Compound  Symmetry  System  lab value  Method  Remark  Result
trigonal Hf6CN5  #164  -  -  PET-MAD-S 1.6 (machine-learned potential)  -  second-order elastic constant C44 179.6 GPa; polycrystalline Poisson's ratio ν (Hill average) 0.242; longitudinal wave speed c_L in a polycrystal 5.523 km/s; polycrystalline shear wave velocity 3.221 km/s; Debye temperature derived from elastic moduli 467.4 K
rhombohedral CuGaCr2Se6  #146  -  -  SevenNet-0 (machine-learned potential)  doubtful: it relaxed to a cell whose proportions differ from the given one's by over 8%  second-order elastic constant C44 1.51 GPa
tetragonal Pd3Ag  #139  -  -  EAM (force field)  -  second-order elastic constant C44 62.45 GPa; polycrystalline Poisson's ratio ν (Hill average) 0.385
hexagonal InGaS2  #187  on the lattice of InGaSe2  -  MACE-MPA-0+D3(BJ) (machine-learned potential)  -  second-order elastic constant C44 9.07 GPa
Sr2InSbO6  P4/mmm  -  -  PBE+D3(BJ)  -  second-order elastic constant C44 27.60 GPa; polycrystalline Poisson's ratio ν (Hill average) 0.305; longitudinal wave speed c_L in a polycrystal 5.808 km/s; polycrystalline shear wave velocity 3.075 km/s; Debye temperature derived from elastic moduli 422.1 K
tetragonal TiZrC2  #123  -  -  PET-OMAD-S (machine-learned potential)  -  second-order elastic constant C44 115.5 GPa; polycrystalline Poisson's ratio ν (Hill average) 0.233; longitudinal wave speed c_L in a polycrystal 8.379 km/s; polycrystalline shear wave velocity 4.943 km/s; Debye temperature derived from elastic moduli 724.3 K
hexagonal Mg4Ga2O7  #194  -  -  SevenNet-l3i5 (machine-learned potential)  -  second-order elastic constant C44 49.82 GPa; polycrystalline Poisson's ratio ν (Hill average) 0.342; longitudinal wave speed c_L in a polycrystal 7.197 km/s; polycrystalline shear wave velocity 3.524 km/s; Debye temperature derived from elastic moduli 520.9 K
tetragonal WNbO4  #113  -  -  PET-OMat-S (machine-learned potential)  doubtful: it relaxed to a cell whose proportions differ from the given one's by over 8%  second-order elastic constant C44 59.52 GPa; polycrystalline Poisson's ratio ν (Hill average) 0.342; longitudinal wave speed c_L in a polycrystal 6.219 km/s; polycrystalline shear wave velocity 3.045 km/s; Debye temperature derived from elastic moduli 437.1 K
Mg3ZnSi2O8  R-3m  -  -  MACE-MPA-0 (machine-learned potential)  -  second-order elastic constant C44 96.90 GPa; polycrystalline Poisson's ratio ν (Hill average) 0.249; longitudinal wave speed c_L in a polycrystal 8.744 km/s; polycrystalline shear wave velocity 5.051 km/s; Debye temperature derived from elastic moduli 778.6 K
trigonal Mo2Ru2CAs3  #156  -  -  PET-MAD-S 1.6 (machine-learned potential)  -  second-order elastic constant C44 92.69 GPa; polycrystalline Poisson's ratio ν (Hill average) 0.316; longitudinal wave speed c_L in a polycrystal 5.265 km/s; polycrystalline shear wave velocity 2.732 km/s; Debye temperature derived from elastic moduli 378.1 K
trigonal Mg3Zn3S5Se  #156  -  -  PET-OMAD-S (machine-learned potential)  -  second-order elastic constant C44 38.66 GPa
trigonal AlGaN2  #156  -  -  PET-OMAD-S (machine-learned potential)  -  second-order elastic constant C44 91.69 GPa; polycrystalline Poisson's ratio ν (Hill average) 0.263; empirically predicted hardness H_V 16.04 GPa; longitudinal wave speed c_L in a polycrystal 8.350 km/s; polycrystalline shear wave velocity 4.736 km/s; Debye temperature derived from elastic moduli 706.5 K
cubic Pt3Al  #221  on the lattice of Pt3Ga  -  PBE  -  second-order elastic constant C44 102.5 GPa; polycrystalline Poisson's ratio ν (Hill average) 0.317; longitudinal wave speed c_L in a polycrystal 4.381 km/s; polycrystalline shear wave velocity 2.267 km/s; Debye temperature derived from elastic moduli 304.3 K
trigonal SnSiC2  #156  -  -  PET-MAD-S 1.6 (machine-learned potential)  -  second-order elastic constant C44 100.7 GPa
ZnSiSb2  P3m1  -  -  PET-OMAD-S (machine-learned potential)  -  second-order elastic constant C44 21.55 GPa; polycrystalline Poisson's ratio ν (Hill average) 0.335; longitudinal wave speed c_L in a polycrystal 3.901 km/s; polycrystalline shear wave velocity 1.945 km/s; Debye temperature derived from elastic moduli 215.8 K
L12 NbRu3  -  -  -  BLYP  -  second-order elastic constant C44 143.2 GPa; polycrystalline Poisson's ratio ν (Hill average) 0.300; longitudinal wave speed c_L in a polycrystal 5.981 km/s; polycrystalline shear wave velocity 3.196 km/s; Debye temperature derived from elastic moduli 427.1 K
WSSe  P-3m1  -  -  PET-MAD-S 1.6+D3(BJ) (machine-learned potential)  -  second-order elastic constant C44 8.08 GPa; polycrystalline Poisson's ratio ν (Hill average) 0.250
tetragonal Hg3ZnS2Se2  #139  -  -  PET-OMAD-S (machine-learned potential)  -  second-order elastic constant C44 22.62 GPa; polycrystalline Poisson's ratio ν (Hill average) 0.338; longitudinal wave speed c_L in a polycrystal 3.486 km/s; polycrystalline shear wave velocity 1.723 km/s; Debye temperature derived from elastic moduli 210.1 K
α-aluminium  -  -  C44 = 28.5 GPa (fcc)  PBE  -  second-order elastic constant C44 35.64 GPa
tetragonal GaAlBi2  #115  on the lattice of GaAlSb2  -  optB88-vdW  doubtful  second-order elastic constant C44 22.53 GPa; polycrystalline Poisson's ratio ν (Hill average) 0.363; longitudinal wave speed c_L in a polycrystal 3.396 km/s; polycrystalline shear wave velocity 1.574 km/s; Debye temperature derived from elastic moduli 169.3 K
hexagonal Co3Cu  #187  -  -  EAM (force field)  -  second-order elastic constant C44 57.16 GPa; polycrystalline Poisson's ratio ν (Hill average) 0.327; longitudinal wave speed c_L in a polycrystal 5.313 km/s; polycrystalline shear wave velocity 2.692 km/s; Debye temperature derived from elastic moduli 400.4 K
ZrV4N5  R-3m  -  -  MACE-MPA-0 (machine-learned potential)  -  second-order elastic constant C44 119.8 GPa; polycrystalline Poisson's ratio ν (Hill average) 0.329; longitudinal wave speed c_L in a polycrystal 7.522 km/s; polycrystalline shear wave velocity 3.797 km/s; Debye temperature derived from elastic moduli 602.7 K
HfSi7C8  P3m1  -  -  SevenNet-l3i5 (machine-learned potential)  -  second-order elastic constant C44 45.38 GPa; polycrystalline Poisson's ratio ν (Hill average) 0.309; longitudinal wave speed c_L in a polycrystal 8.335 km/s; polycrystalline shear wave velocity 4.383 km/s; Debye temperature derived from elastic moduli 652.9 K
tetragonal CoCu2Al  #99  -  -  EAM (force field)  doubtful: it relaxed to a cell whose proportions differ from the given one's by over 8%  second-order elastic constant C44 74.12 GPa; polycrystalline Poisson's ratio ν (Hill average) 0.365